DFT results

Compound, Symmetry, Case, Method, Remark, Result
HfSiO4, #141, "oxygen-site nitrogen, μ_tot(q = +2) = 1 μB, μ_tot(q = +1) = 0 μB, q = +1 in a metastable atomic configuration", r2SCAN, one charge is never the lowest (negative U); the same atoms are lower as another defect; from an extrapolated curve; such values missed their lab check, "relaxation energy (charge +2, from the geometry of charge +1) 1.09 eV; Huang Rhys factor (charge +2, from the geometry of charge +1) 23"
Ti3SiC2, #194, "rhodium diffusing by the vacancy mechanism, substituting for Si, as a complex with a vacant Si site", PBEsol on r²SCAN geometries, not checked against measurements, solute-vacancy binding energy (positive if they attract) 0.03 eV